Within DFT (LDA), CrB-type vanadium monoboride is found to have an electronic DOS in a window of about ±0.2 eV centered on the Fermi energy of 0.312 states/eV per atom and an average Fermi velocity of 3.845 10⁵ m/s.

Within DFT-PBEsol, a L12 Ni<sub>3</sub>Pt(111) slab (Pm-3m) (8.3 Å film) is found to have a mean nearest-neighbour (NN) spacing of 2.505 angstrom, a film thickness measured between the outermost atomic centers of 6.254 angstrom and a minimum distance between any two atoms of 2.487 angstrom.

Within DFT-PBEsol, L10 CuNi (P4/mmm) is found to have a lattice parameter along the a axis of 2.465 angstrom and a lattice parameter c of 3.545 angstrom.

Within WC, a thin (001)-oriented layer of AlPd (about 7 Å thick) is found to have an electronic DOS in a window of about ±0.2 eV centered on the Fermi energy of 0.316 states/eV per atom.

Within DFT-PBE, Ti<sub>La</sub> (site 2 of 2) in bixbyite lanthanum oxide (1 in 16) is found to have a lattice parameter along the a axis of 11.29 angstrom, a ⟨d⟩ from the doped site to its 6 NNs of 2.175 angstrom and a ΔV/V (per-atom volumes) of -2.947 %.

Within DFT-PBEsol, GaInO3 (R-3) is found to have an E<sub>f</sub> of -1.79 eV/atom.

an ordered ZnS<sub>0.5</sub>Se<sub>0.5</sub>(10-10) slab (P6<sub>3</sub>mc) (6.7 Å film) was studied in PBE0@PBE, where its ionisation energy equals 6.68 eV.

Within PBE0@PBE, a two-dimensional structure of MoSeTe (remark: doubtful) is found to have an ionisation energy of 5.96 eV.

Neutral Vac<sub>Ti</sub> in CRuTiV (P-3m1) (32-atom cell, from the pure elements) was studied in DFT-PBEsol, where its defect formation enthalpy ΔH<sub>f</sub> equals 5.17 eV.

Neutral Ni<sub>Ge</sub> in ordered NiGe<sub>0.5</sub>Si<sub>0.5</sub> (P2<sub>1</sub>/m) (32-atom cell) was studied in PW91, where its electronic DOS in a window of about ±0.4 eV centered on the Fermi energy equals 0.408 states/eV per atom.

A neutral In-on-Sb antisite in In2AlGaAs3Sb (Pm) (32-atom cell, from the pure elements) was studied in RPBE (remark: doubtful: it includes the strain energy of another functional's geometry), where its defect formation enthalpy ΔH<sub>f</sub> equals 1.19 eV.

a wurtzite boron phosphide(10-10) slab (P6<sub>3</sub>mc) (13.9 Å film) was studied in DFT-r2SCAN (remark: doubtful: it includes the strain energy of another functional's geometry), where its γ<sub>surf</sub> equals 1.59 J/m2.

B<sub>4</sub>Ga<sub>2</sub>InN<sub>8</sub>Sc (C2) was studied in DFT-PBEsol, where its conduction-band effective mass equals 0.51 m₀.

CrHfN<sub>3</sub>Ti (Imm2) was studied in DFT-PBE, where its electronic DOS in a window of about ±0.4 eV centered on the Fermi energy equals 0.377 states/eV per atom, its spin polarization around the Fermi energy equals -14.07 % and its largest local magnetic moment (spin contribution) equals 2.071 μB.

Within MACE-MPA-0 (machine-learned potential), neutral V<sub>Cu</sub> in CuInY<sub>2</sub> (P4/mmm) (32-atom cell, from the pure elements) is found to have a defect formation enthalpy ΔH<sub>f</sub> of 0.92 eV.

In experiments on CoSi (P213), the work function is 4.87 eV (polycrystal). Within DFT-PBE, a B20 cobalt monosilicide(001) slab (8.8 Å film) is found to have a work function of 4.51 eV.

In the lab, Zr (α (hcp), P63/mmc) shows a mean surface energy of 1.9 J/m². a zirconium(111) slab (Fm-3m) (5.1 Å film) was studied in DFT-r2SCAN, where its γ<sub>surf</sub> equals 1.59 J/m2.

Ni<sub>3</sub>PdSn<sub>4</sub>Zr<sub>4</sub> (P-43m) was studied in PET-OMat-S (machine-learned potential), where its volume equals 19.9 A^3/atom.

Within DFT-PBE, a sheet of WMoSe3Te (remark: doubtful) is found to have an EA of 3.94 eV.

Within DFT (LDA), Co<sub>3</sub>Mn<sub>3</sub>Si<sub>2</sub> (R-3m) (remark: doubtful) is found to have an electronic DOS in a window of about ±0.4 eV centered on the Fermi energy of 1.242 states/eV per atom, a spin polarization around the Fermi energy of 20.27 % and a largest local magnetic moment (spin contribution) of 2.632 μB.

a Ge<sub>2</sub>NiTi(100) slab (Pmn2<sub>1</sub>) (5.8 Å film) was studied in DFT-PBEsol, where its electronic DOS in a window of about ±0.2 eV centered on the Fermi energy equals 0.799 states/eV per atom.

Within DFT-PBEsol, the (010) surface of InGaAl2Sb4 (Cm) (8.8 Å film) is found to have an ionisation energy of 4.74 eV.

Within revPBE+D3(BJ), a thin (111)-oriented layer of strontium fluoride (about 10 Å thick) is found to have an ionisation energy of 7.58 eV.

Hf<sub>Zr</sub> (site 3 of 3) in N<sub>3</sub>TiZr<sub>2</sub> (P2/m) (1 in 8) was studied in DFT-PBE, where its electronic DOS in a window of about ±0.4 eV centered on the Fermi energy equals 0.392 states/eV per atom.